formula  symmetry  system  method  remark  result
ZrTi2GeO8  C222  neutral Ti-on-Zr antisite, 72-atom cell, from the pure elements  r²SCAN  doubtful: two programs disagree under PBEsol  formation enthalpy 0.82 eV
V3BC  Cmcm  -  r²SCAN  -  density of states within about 0.4 eV of the Fermi energy 0.403 states/eV per atom; enthalpy of mixing ΔH$_{mix}$ from the Cmcm end members V$_{3}$C$_{2}$ and V$_{3}$B$_{2}$ -153.5 meV/atom
PdGa$_{3}$  #63  (1 0 0) facet, thickness t = 5.1 Å  PBEsol  -  work function 4.30 eV
Ga2SeS  P-3m1  sheet, 1 layer  HSE06@PBE  -  computed band gap 3.12 eV
Ba$_{2}$Sc$_{2}$Sb$_{2}$P  #139  neutral Sc on the Sb site, 35-site supercell  r²SCAN  -  density of states within about 0.4 eV of the Fermi energy 0.848 states/eV per atom
B2 RuSi  -  Pd at the Ru position, 1 of 16 replaced  PBEsol  -  density of states within about 0.4 eV of the Fermi energy 0.297 states/eV per atom
AuSnBi  #216  (1 1 0) facet, thickness t = 4.8 Å  r²SCAN  -  mean nearest-neighbour (NN) spacing 2.789 Å; film thickness measured between the outermost atomic centers 2.897 Å; minimum atomic pair distance r$_{min}$ 2.754 Å
CdSnCl$_{6}$  #148  (11-20) facet, thickness t = 9.4 Å  optB86b-vdW  -  ionization potential (IP) 7.66 eV